Computed values

AmOI (P4/nmm) by r²SCAN+rVV10 -> average volume of americium atoms by Bader partitioning 19.1 Å^3, average volume of oxygen atoms by Bader partitioning 12.1 Å^3, average volume of iodine atoms by Bader partitioning 42.8 Å^3
Hf2ZrAg (P4/mmm) by r²SCAN -> average volume of hafnium atoms by Bader partitioning 21.1 Å^3, average volume of zirconium atoms by Bader partitioning 18.9 Å^3, average volume of silver atoms by Bader partitioning 23.1 Å^3